First-principles data

r²SCAN gives hexagonal TiMoN₂ (P6̄m2, #187) (remark: the magnetic order is undecided) a FM stabilisation energy against the most favourable competing order of 0.0 meV per magnetic atom.
r2SCAN+U gives triclinic CuV₂O₆ (P1̄, #2) (remark: the magnetic order is undecided) a FM stabilisation energy against the most favourable competing order of -0.4 meV per magnetic atom.
r2SCAN+rVV10 predicts that tetragonal MnGa₂ (P4/mmm, #123) has a FM stabilisation energy against the most favourable competing order of -35 meV per magnetic atom.